{"compound": "Ag-Cu-Sn compound Ag5CuSn2", "space_group": "Pmm2, No. 25", "method": "DFT (PBE)", "cell parameter a [Å]": 4.816, "unit cell dimension b [Å]": 5.949, "cell length c [Å]": 5.214, "density ρ [g/cm³]": 9.341, "average nearest-neighbor distance [Å]": 2.925, "d_min(Cu–first shell) [Å]": 2.924}